formula; space group; system; theory; result
Zr2Tl2Pb5C; P-3m1; -; r2SCAN; theoretical E_g 0.00 eV
NaNiH3; Pm-3m; -; r2SCAN; V/N 7.8 Å3/atom
LaVO4; P21/c; -; r2SCAN; "ρ 5.04 g cm⁻³; formation energy with respect to competing phases 10 meV atom⁻¹; atomisation energy per atom 6.60 eV per atom"
RbB2F7; P1; -; HSE06; theoretical E_g 10.37 eV
Zn4Ti3Mo3O16; Pmc21; -; r2SCANh; heat of formation -2.40 eV per atom
GaRhO3; Pna21; -; r2SCAN; ε_static (polaron model input) 13.4
W3Re2B4C3; P3m1; -; r2SCAN; "formation energy with respect to competing phases 78 meV atom⁻¹; atomisation energy per atom 7.46 eV per atom; Fermi-level density of states 0.23 per eV per atom"
Na2InSn; Pmmm; -; PBEsol; magnetic moment 0.00 μB/atom
MoO3·H2O; Cc; -; r2SCAN+D4; theoretical direct band gap 1.90 eV
Na3Cu4S4; P2/m; wavelength: 633, thickness: 10; PBEsol; "lowest principal plasma energy 0.32 eV; optical transmission window width above the lowest-energy plasmon 0.00 eV; optical reflectivity at a wavelength of 633 nm 18 %; localised surface plasmon Q factor (−ε_1/ε_2) for 633 nm light 0.00; L* 52; CIELAB a* -2"
LiAlSi; P63mc; -; PBEsol; "ρ 2.06 g cm⁻³; Fermi-level density of states 0.04 per eV per atom"
CaZn; Pm-3m; -; PET-OMAD, quasi-harmonic to first order, on a structure that the potential relaxed and DFT didn't; "α_L (directional avg., 300 K, ML potential) 20.2 ppm/K; mean Grüneisen constant at 300 K using a machine-learned force field 1.31; MLIP-predicted isochoric thermal pressure coefficient at 300 K 2.22 MPa/K; linear thermal expansion coefficient along the a axis at 300 K from a machine-learning potential 20.2 ppm/K; α_b (300 K, MLIP) 20.2 ppm/K; thermal expansion coefficient along the c axis at 300 K from a machine-learned potential 20.2 ppm/K"
KCu3S2; C2/m; -; r2SCAN, of the electrons alone; refractive index (RI) 2.643
YRhSi2; Immm; -; r2SCAN; rms Fermi velocity 4.99 10⁵ m/s
WOSCl; C2; start: r²SCAN; GW (G0W0 from r2SCAN); theoretical E_g 1.89 eV
Rb2KPOS3; Cm; wavelength: 1064; crystal optics for second-harmonic generation (r2SCAN's bands, shifted to HSE06's gap); "birefringence (λ = 1064 nm) 0.102; min. phase-matched λ_2ω 324 nm"
LuAgSe2; P212121; temperature: 300, bands: hse06, carriers: electrons, doping: 19; r2SCAN's bands fitted to HSE06's (with spin-orbit coupling); bandgap of the input band structure (HSE06 with SOC) 2.01 eV
Tc6CoGe; Pmm2; -; r2SCAN; "maximum on-site magnetic moment 1.18 Bohr magnetons; saturation magnetisation μ_0M_s 0.00 T; spin polarization ratio at the Fermi energy (absolute value) 0.0 %; min(E_non-FM) − E_FM -27 meV per magnetic atom"
AlHS2; Cc; -; LDA; "inverse absorption coefficient α⁻¹ at 30.4 nm from time-dependent density functional theory 375.3 nm; inverse absorption coefficient α⁻¹ at 58.4 nm from time-dependent density functional theory 22.8 nm; TD-DFT reflectivity R at λ = 30.4 nm 0.18 %; TD-DFT reflectivity R at λ = 58.4 nm 6.8 %; ratio of the absorption depth at 30.4 nm to that at 58.4 nm 16.4"
Bi2HgSe2Cl4; P21/c; -; r2SCAN; V/N 27.3 Å3/atom
Au2Se; P4/nmm; -; r2SCAN+rVV10; "ρ 10.91 g cm⁻³; formation energy with respect to competing phases 106 meV atom⁻¹; atomisation energy per atom 3.40 eV per atom"
Nb2HTe4; R3m; -; r2SCAN; magnetic moment 0.14 μB/atom
Cs2KSbBr6; Fm-3m; -; r2SCAN+rVV10; V/N 39.6 Å3/atom
NbO2Cl; P21/m; -; r2SCAN+rVV10, averaged at 300 K; ⟨m_h*⟩ 3.36 m_0
Mn2FeCoNi; Cmmm; -; r2SCAN; V/N 12.4 Å3/atom
monoclinic ZrO2; -; -; DD-r2SCANH with spin-orbit coupling; lowest direct band-to-band transition energy minus band gap in DD-r2SCANH 0.05 eV
YbRu2Si2; I4/mmm; -; r2SCAN; magnetic moment 0.00 μB/atom
KTh2Se6; Immm; -; r2SCAN+rVV10, for the best-conducting or the mean polarisation; photon energy at which the interband ε_2 reaches 1 for the best-conducting or the mean polarization 1.48 eV
RbCl; Pm-3m; -; the Bethe-Salpeter equation (on r2SCAN's bands); "S_1 exciton binding energy (BSE) 0.837 eV; energy of the first bright exciton relative to the lowest singlet exciton 0.000 meV; energy spacing from the lowest singlet exciton (S_1) to the first nondark one 0.000 meV; total oscillator strength f_tot of the first bright exciton 11.63 per nm³; oscillator strength of the first bright exciton along its strongest polarization direction 11.6 per nm³; ΔE_ST 157.5 meV"
CuSeCN; P63mc; -; r2SCAN+D4; "ρ 3.64 g cm⁻³; formation energy with respect to competing phases 366 meV atom⁻¹"
Ni2AlSi; Fm-3m; -; r2SCAN; "ρ 6.42 g cm⁻³; formation energy with respect to competing phases 45 meV atom⁻¹; atomisation energy per atom 4.93 eV per atom; Fermi-level density of states 0.28 per eV per atom"
CaB2C6; P6/mmm; -; r2SCAN+rVV10; "ρ 2.17 g cm⁻³; formation energy with respect to competing phases 38 meV atom⁻¹; atomisation energy per atom 6.99 eV per atom; Fermi-level density of states 0.04 per eV per atom"